First-principles data

## beta-Si₃N₄, Si-site Ti, global-minimum configuration found for each charge state
r2SCAN results
remark: the supercell may bias an open shell's anisotropy; not checked against measurements
strain derivative of the defect formation energy, dE_f/dε, for biaxial tension in the (001) plane, q = -1, EF at the VBM: -167 meV/%
lowest slope of formation energy vs. tensile strain among defect orientations, uniaxial stress along [100], charge -1, Fermi level at the valence band maximum: -95 meV/%
strain coefficient of the formation energy (tension positive) for uniaxial loading along [100] with free lateral relaxation, most positive over orientations, charge -1, Fermi level at EV: -20 meV/%

## thermal ALD of Ir on Ir(111) using IrH(PF₃)₄ and HCOOH, doses: 10 Pa for 2 s then 100 Pa for 10 s, with 5 s purges
a mean-field microkinetic model on r2SCAN+rVV10//rev-vdW-DF2 (worse than guessing on published processes) results
remark: this model missed its lab check; self-limited growth; the precursor alone deposits more if its residues can form a compound; growth that counts as self-limited may still rise with the dose
net areal density of Ir atoms added per cycle at 400 °C: 0.46 atoms/nm²

## monoclinic HfO₂, B in an interstitial position, charge -2, spin 1/2, about C1 symmetry, nucleus: O with 1 B at 1.48 Å and 3 Hf at 2.08 to 2.24 Å, 1.48 Å from the atom with the most spin
DD-PBE0 on HSE06 geometries results
remark: this charge is never the stable one
isotropic ¹⁷O HFCC: -10.7 MHz
¹⁷O dipolar hyperfine coupling T (A∥ = a_iso + 2T): -13.6 MHz
oxygen-17 quadrupole coupling constant (QCC): -1.84 MHz
spin-up minus spin-down electron count in the atom's Voronoi cell: 0.085 electrons

## bixbyite In₂O₃, In-site Ni, charge -1, spin 1, on the In site with 6 O at a mean 2.18 Å, about S6 symmetry, nucleus: O with 3 In at 2.11 to 2.19 Å and 1 Ni at 2.15 Å, 2.15 Å from the atom with the most spin, mean of 6 alike
PBEsol on HSE06 geometries results
isotropic ¹⁷O HFCC: -17.6 MHz
¹⁷O dipolar hyperfine coupling T (A∥ = a_iso + 2T): -6.08 MHz
oxygen-17 quadrupole coupling constant (QCC): 1.39 MHz
spin-up minus spin-down electron count in the atom's Voronoi cell: 0.072 electrons

## interstitial H near the interface of a-SiO₂ on a-InGaZnO₄ (interface model 2), 1.5 Å from interface 1 in a-SiO₂, bonded to 1 O for q = +1 and to 1 O for q = -1
HSE06 results
remark: one site in one model; its depth differs with its charge
total spin magnetization in charge state +1: 0.00 μB
H–O bond length, the shortest bond of the H atom, in charge state +1: 0.970 Å
IAO charge of the H atom, charge state +1: 0.39 e

## Si₂N₂O (Cmc2₁, No. 36), complex formed by an O-on-N antisite defect and the N vacancy, charge -1, spin 1/2, about C1 symmetry, nucleus: N with 3 Si at 1.69 to 1.88 Å, 1.88 Å from the atom with the most spin
HSE06 results
nitrogen-14 hyperfine interaction tensor eigenvalue closest to zero: 59.8 MHz
principal component of A(¹⁴N) with the second-largest magnitude: 60.0 MHz
A(¹⁴N) principal value (largest in magnitude): 67.7 MHz
core polarisation term of the ¹⁴N isotropic HFCC: -1.36 MHz

## aqueous Si–Sn oxidation reaction between H₂O₂ and the SiH₃–SnH₃ molecular cluster model of SiGeSn, with 3 more explicit water molecules and 1 mol dm⁻³ etchant, oxidation in more than one step, not the most favourable route found
DLPNO-CCSD(T)/CBS//B3LYP-D4 plus ωB97M-V/SMD solvation results
remark: this method missed its lab check
Gibbs free energy of activation ΔG‡ at 25 °C for the greatest climb from the reactants or any previously reached minimum: 128.8 kJ mol⁻¹

## the aqueous cleavage of the Ga-O bond of GaF2(H2O)-OGa(OH)2(H2O) (a cluster model of Ga2O3) by H3PO4, 3 further explicit waters, etchant at 1 mol/L, a path on which the metal first binds the new group
LC-ωPBE-D3(BJ)/SMD//B3LYP-D4 results
remark: this method missed its lab check; includes the metal's uptake of water; the metal may hold too few waters; forms with a further bridge, which can be much lower, were left out
ΔG(separated reactants → product complex) at 25 °C: -16.2 kJ mol⁻¹

## amorphous oxide with a metal composition of In:Ga:Zn = 2:2:1, O atom (bonded to 4 In at 2.09 to 2.22 Å), defect-free, melt-quenched sample 8
r2SCAN with semicore states results
remark: such values missed their lab check; a learned potential made the glass
¹⁷O quadrupolar coupling constant C_Q: 1.31 MHz

## ordered In₀.₁₂₅Al₀.₈₇₅N (Cm, No. 8), Al-site Na, ordered-alloy cell, site 2a, N coordination number 4, mean interatomic distance to these N atoms 1.91 Å
r2SCAN with HSE06 band edges + a polaron self-interaction correction results
zero-phonon line energy E_ZPL for capture of an electron by the defect with charge -1: 2.51 eV
E_rel (e⁻ capture at q = -1): 0.63 eV
average vibrational quantum for electron capture by a centre of charge -1: 73 meV
lower limit on the Huang–Rhys factor for electron capture by a center of charge -1: 8.6
classical NMP barrier (e⁻ capture, initial charge state -1): 1.41 eV
free-to-bound emission linewidth at 300 K (electron capture in charge state -1): 0.53 eV

## reaction Ni(Me-amd)* → Ni* + Me-amd* on Al/Ni-terminated NiAl(110) precovered with 12.8 Al per nm², 0.94 nm² cell, Me-amd: N,N'-dimethylacetamidinate
RPBE//rev-vdW-DF2 results
remark: this method puts whole depositions too far uphill
energy change of the surface reaction, each species adsorbed on its own: 0.22 eV

## H atom in an interstitial position near the boundary between monoclinic HfO₂(001) and amorphous SiO₂, 1.5 Å into the amorphous SiO2 from interface 1, bonded to 1 O at charge +1, bonded to 1 Si at charge -1, Fermi level at the VBM of monoclinic HfO2, against H2 molecules
r2SCAN results
remark: one site in one model; not checked against measurements
ΔHf (q = +1): -2.65 eV
ΔHf (q = -1): 3.93 eV